Calculated properties

Task: estimate the LAK ΔSCF on r²SCAN geometries result for a Zn atom (neighbours O at 1.85, 1.90, 2.03 and 2.31 Å; nearest metal Zn at 2.82 Å; 2.3 Å from the defect) at an O vacancy (charge +2; the missing O was bonded to 1 Ga and 2 Zn; nearest metals Zn at 2.3 Å, Zn at 2.6 Å, Ga at 2.9 Å, Zn at 3.1 Å and Zn at 3.1 Å) in Ga-Zn-O in the amorphous phase (Ga:Zn at. ratio 1:2) (remark: not checked against measurements; a learned potential made the glass; without the cell's charged background, about 0.2 eV higher per unit of positive charge).
Answer: E<sub>B</sub>(Zn 2p) − ⟨E<sub>B</sub>(Zn 2p, defect-free film)⟩ 0.58 eV

Task: estimate the LAK ΔSCF on r²SCAN geometries result for a Zn atom (neighbours O at 1.86, 1.90, 1.99 and 2.21 Å; nearest metal Zn at 2.68 Å; 2.4 Å from the defect) at interstitial H (charge +1; as a hydroxyl; nearest metals Zn at 2.4 Å, Zn at 2.4 Å, Zn at 2.4 Å, Zn at 2.7 Å and Ga at 2.7 Å) in Ga-Zn-O in the amorphous phase (Ga:Zn at. ratio 1:1) (remark: not checked against measurements; a learned potential made the glass; without the cell's charged background, about 0.2 eV higher per unit of positive charge).
Answer: E<sub>B</sub>(Zn 2p) − ⟨E<sub>B</sub>(Zn 2p, defect-free film)⟩ 0.21 eV

Q: What does r²SCAN ΔSCF give for a Zn atom (with a share of the trapped electrons; neighbours O at 1.95, 1.99 and 2.04 Å; nearest metal Zn at 2.41 Å; 1.83 Å from the defect) at an O vacancy holding one H (charge -1; as H on metal; the missing O was bonded to 4 Zn; nearest metals Zn at 1.6 Å, Zn at 1.8 Å, Zn at 1.8 Å, Zn at 2.5 Å and Zn at 3.4 Å) in Ga-Zn-O in the amorphous phase (Ga:Zn at. ratio 1:5) (remark: not checked against measurements; a learned potential made the glass; metals trap two of the electrons, and in HSE06 such forms are almost never as stable as charge +1; without the cell's charged background, about 0.2 eV higher per unit of positive charge)?
A: The E<sub>B</sub>(Zn 2p) − ⟨E<sub>B</sub>(Zn 2p, defect-free film)⟩ is -0.21 eV.

Task: estimate the LAK ΔSCF on r²SCAN geometries result for a Zn atom (with a share of the trapped electrons; neighbours O at 1.98, 1.98 and 2.12 Å; nearest metal Zn at 2.50 Å; 2.16 Å from the defect) at an O vacancy holding one H (charge -1; as H on metal; the missing O was bonded to 1 In and 3 Zn; nearest metals Zn at 2.2 Å, Zn at 2.2 Å, Zn at 2.2 Å, In at 2.3 Å and Zn at 2.7 Å) in amorphous In-Zn oxide (In:Zn = 1:1) (remark: not checked against measurements; a learned potential made the glass; it may ionize in a larger cell; metals trap two of the electrons, and in HSE06 such forms are almost never as stable as charge +1; without the cell's charged background, about 0.2 eV higher per unit of positive charge).
Answer: E<sub>B</sub>(Zn 2p) − ⟨E<sub>B</sub>(Zn 2p, defect-free film)⟩ 0.15 eV

Task: estimate the r²SCAN ΔSCF result for a Zn atom (neighbours O at 2.11, 2.11, 2.16 and 2.37 Å; H at 1.59 Å; nearest metal Zn at 2.75 Å; 1.59 Å from the defect) at interstitial H (charge -1; as H on metal; nearest metals Zn at 1.6 Å, Zn at 2.2 Å, Zn at 2.7 Å, In at 2.8 Å and Zn at 3.0 Å) in In-Zn-O in the amorphous phase (In:Zn at. ratio 2:1) (remark: not checked against measurements; a learned potential made the glass; usually not the lowest form at this charge; includes a lasting rearrangement of the glass; without the cell's charged background, about 0.2 eV higher per unit of positive charge).
Answer: E<sub>B</sub>(Zn 2p) − ⟨E<sub>B</sub>(Zn 2p, defect-free film)⟩ 0.45 eV

Q: What does LAK ΔSCF on r²SCAN geometries give for a Zn atom (neighbours O at 1.89, 1.96, 1.98 and 2.05 Å; nearest metal Ga at 2.98 Å; 2.34 Å from the defect) at interstitial H (charge +1; as a hydroxyl; nearest metals Zn at 2.3 Å, Ga at 2.4 Å, Zn at 2.5 Å, Ga at 2.7 Å and Ga at 3.2 Å) in Ga-Zn-O in the amorphous phase (Ga:Zn at. ratio 2:1) (remark: not checked against measurements; a learned potential made the glass; includes a lasting rearrangement of the glass; without the cell's charged background, about 0.2 eV higher per unit of positive charge)?
A: The E<sub>B</sub>(Zn 2p) − ⟨E<sub>B</sub>(Zn 2p, defect-free film)⟩ is 0.19 eV.

Q: What does LAK ΔSCF on r²SCAN geometries give for a Zn atom (neighbours O at 1.95, 1.95, 2.01 and 2.08 Å; nearest metal Zn at 3.18 Å; 2.48 Å from the defect) at interstitial H (charge +1; as a hydroxyl; nearest metals Zn at 2.5 Å, Zn at 2.5 Å, Ga at 2.5 Å, In at 2.7 Å and In at 3.2 Å) in In-Ga-Zn oxide (amorphous, 2:1:2 metal atomic ratio) (remark: not checked against measurements; a learned potential made the glass; without the cell's charged background, about 0.2 eV higher per unit of positive charge)?
A: The E<sub>B</sub>(Zn 2p) − ⟨E<sub>B</sub>(Zn 2p, defect-free film)⟩ is 0.50 eV.

Q: What does HSE06 ΔSCF on r²SCAN geometries give for a Zn atom (with a share of the trapped electrons; neighbours O at 1.93, 2.00 and 2.20 Å; nearest metal In at 2.53 Å; 2.84 Å from the defect) at an O vacancy holding one H (charge -1; as H on metal; the missing O was bonded to 2 In and 2 Zn; nearest metals Zn at 2.1 Å, In at 2.2 Å, In at 2.3 Å, Zn at 2.8 Å and Zn at 3.0 Å) in In-Zn-O in the amorphous phase (In:Zn at. ratio 1:3) (remark: not checked against measurements; a learned potential made the glass; it may ionize in a larger cell; metals trap two of the electrons, and in HSE06 such forms are almost never as stable as charge +1; without the cell's charged background, about 0.2 eV higher per unit of positive charge)?
A: The E<sub>B</sub>(Zn 2p) − ⟨E<sub>B</sub>(Zn 2p, defect-free film)⟩ is 0.20 eV.

Q: What does LAK ΔSCF on r²SCAN geometries give for a Zn atom (neighbours O at 1.86, 1.93, 2.05 and 2.08 Å; nearest metal In at 2.84 Å; 2.71 Å from the defect) at an O vacancy (charge +2; the missing O was bonded to 2 Ga and 2 Zn; nearest metals Ga at 1.7 Å, Zn at 2.1 Å, Ga at 2.5 Å, Zn at 2.7 Å and Ga at 3.1 Å) in reduced-density amorphous InGaZnO<sub>4</sub> (ρ = 4.75 g cm⁻³) (remark: not checked against measurements; a learned potential made the glass; includes a lasting rearrangement of the glass; without the cell's charged background, about 0.2 eV higher per unit of positive charge)?
A: The E<sub>B</sub>(Zn 2p) − ⟨E<sub>B</sub>(Zn 2p, defect-free film)⟩ is 0.28 eV.

Q: What does r²SCAN ΔSCF give for a Zn atom (neighbours O at 1.88, 2.06 and 2.07 Å; H at 1.61 Å; nearest metal Zn at 2.76 Å; 1.61 Å from the defect) at an O vacancy holding two H (charge 0; as two H on metals; the missing O was bonded to 1 In, 1 Ga and 2 Zn; nearest metals In at 2.1 Å, Zn at 2.1 Å, Zn at 2.1 Å, Ga at 2.5 Å and Zn at 3.4 Å) in In-Ga-Zn oxide (amorphous, 1:1:2 metal atomic ratio) (remark: not checked against measurements; a learned potential made the glass)?
A: The E<sub>B</sub>(Zn 2p) − ⟨E<sub>B</sub>(Zn 2p, defect-free film)⟩ is 0.21 eV.

Task: estimate the r²SCAN ΔSCF result for a Zn atom (neighbours O at 1.91, 1.95, 1.99 and 2.03 Å; nearest metal Ga at 2.83 Å; 2.49 Å from the defect) at an O vacancy (charge +2; the missing O was bonded to 2 Ga and 1 Zn; nearest metals Ga at 2.0 Å, Ga at 2.1 Å, Zn at 2.5 Å, Ga at 3.6 Å and Zn at 3.7 Å) in Ga-Zn-O in the amorphous phase (Ga:Zn at. ratio 5:1) (remark: not checked against measurements; a learned potential made the glass; without the cell's charged background, about 0.2 eV higher per unit of positive charge).
Answer: E<sub>B</sub>(Zn 2p) − ⟨E<sub>B</sub>(Zn 2p, defect-free film)⟩ 0.59 eV

Q: What does r²SCAN ΔSCF give for a Zn atom (neighbours O at 2.01, 2.02 and 2.06 Å; H at 1.69 Å; nearest metal Zn at 2.88 Å; 1.69 Å from the defect) at an O vacancy holding one H (charge +1; as H on metal; the missing O was bonded to 1 Ga and 3 Zn; nearest metals Zn at 1.8 Å, Zn at 1.8 Å, Zn at 2.7 Å, Zn at 2.9 Å and Ga at 2.9 Å) in In-Ga-Zn oxide (amorphous, 1:3:6 metal atomic ratio) (remark: not checked against measurements; a learned potential made the glass; includes a lasting rearrangement of the glass; without the cell's charged background, about 0.2 eV higher per unit of positive charge)?
A: The E<sub>B</sub>(Zn 2p) − ⟨E<sub>B</sub>(Zn 2p, defect-free film)⟩ is 0.43 eV.

Q: What does PBEsol ΔSCF on HSE06 geometries give for a Zn atom (bonded to 1 H at 1.63 Å and 3 O at 1.97 to 2.03 Å; bonded to the added H; 5.9 Å into the amorphous InGaZnO4 from the interface) at an O vacancy with added 2 H (charge +2; 6.8 Å into the amorphous InGaZnO4 from the interface) in a stack of a-Al<sub>2</sub>O<sub>3</sub>/a-InGaZnO<sub>4</sub> stack (remark: atoms' shifts narrowly missed their lab check; one small model of the interface; includes a wider rearrangement of the stack; atoms move off their sites)?
A: The Zn 2p BE shift vs. the same atom without the defect is 0.47 eV, the Zn 2p core-level shift in the initial-state approximation, with respect to the same atom in the absence of the defect is 0.90 eV and the final-state relaxation contribution to the Zn 2p BE shift vs. the same atom with no defect is -0.43 eV.

Task: estimate the HSE06 ΔSCF on r²SCAN geometries result for a Zn atom (neighbours O at 1.96, 2.03, 2.09 and 2.17 Å; nearest metal Ga at 2.93 Å) in In-Ga-Zn oxide (amorphous, 1:2:1 metal atomic ratio) (quenched, defect-free, sample ID 5) (remark: not checked against measurements; a learned potential made the glass).
Answer: E<sub>B</sub>(Zn 2p) − ⟨E<sub>B</sub>(Zn 2p, defect-free film)⟩ 0.64 eV

Q: What does HSE06 ΔSCF on r²SCAN geometries give for a Zn atom (neighbours O at 1.94, 1.95 and 2.02 Å; H at 1.77 Å; nearest metal Zn at 2.70 Å; 1.77 Å from the defect) at an O vacancy holding one H (charge +1; as H on metal; the missing O was bonded to 4 Zn; nearest metals Zn at 1.9 Å, Zn at 1.9 Å, Zn at 2.1 Å, Zn at 2.6 Å and Zn at 3.2 Å) in In-Zn-O in the amorphous phase (In:Zn at. ratio 1:5) (remark: not checked against measurements; a learned potential made the glass; without the cell's charged background, about 0.2 eV higher per unit of positive charge)?
A: The E<sub>B</sub>(Zn 2p) − ⟨E<sub>B</sub>(Zn 2p, defect-free film)⟩ is 0.72 eV.

Q: What does r²SCAN ΔSCF give for a Zn atom (neighbours O at 2.03 and 2.11 Å; H at 1.58 Å; nearest metal Zn at 2.48 Å; 1.58 Å from the defect) at an O vacancy with one H 2.6 Å away (charge -1; as H on metal; the missing O was bonded to 1 Ga and 3 Zn; the metals nearest to the vacant site are Ga at 1.5 Å, Zn at 1.7 Å, Zn at 1.8 Å, Zn at 3.0 Å and Ga at 3.3 Å) in In-Ga-Zn oxide (amorphous, 1:3:2 metal atomic ratio) (remark: not checked against measurements; a learned potential made the glass; metals trap two of the electrons, and in HSE06 such forms are almost never as stable as charge +1; without the cell's charged background, about 0.2 eV higher per unit of positive charge)?
A: The E<sub>B</sub>(Zn 2p) − ⟨E<sub>B</sub>(Zn 2p, defect-free film)⟩ is 0.44 eV.